DFT results

Compound & Method & Remark & log10(k∞/cm³ molecule⁻¹ s⁻¹) at 100 °C & log10(k∞/cm³ molecule⁻¹ s⁻¹) at 200 °C & log10(k∞/cm³ molecule⁻¹ s⁻¹) at 300 °C & log10(k∞/cm³ molecule⁻¹ s⁻¹) at 400 °C \\
\hline
gas-phase silylation Ti(CH3)2Cp2 + SiH4 → Ti(SiH3)(CH3)2Cp + CpH & transition-state theory with Eckart tunneling on ωB97M-V//ωB97X-D3(BJ) & not checked against measurements; part of the path wasn't followed, so the barrier may be higher & -45.9 & -39.4 & -35.0 & -32.0 \\
gas-phase protolysis NbH3Cp2 + N2H4 → NbH3(NH2NH)Cp + CpH & transition-state theory with Eckart tunneling on ωB97M-V//ωB97X-D3(BJ) & this method missed its lab check on rates & -33.5 & -29.5 & -26.9 & -24.9 \\
gas-phase ligand exchange between TaF5 and SiCl(CH3)3 to form TaClF4 and SiF(CH3)3 & transition-state theory with Eckart tunneling on ωB97M-V//ωB97X-D3(BJ) & not checked against measurements & -18.4 & -17.6 & -17.1 & -16.8 \\
gas-phase abstraction Ti(CH3CH(CH3)O)4 + CH3 → Ti(CH3CH(CH3)O)3(CH3C(CH3)O) + CH4 & transition-state theory with Eckart tunneling on PW6B95-D3(BJ)//ωB97X-D3(BJ) & not checked against measurements & -15.0 & -14.5 & -14.2 & -13.9 \\